AgCdInS3 (space group Cm), (112) surface by r2SCAN+rVV10 -> specific surface energy 0.58 J/m²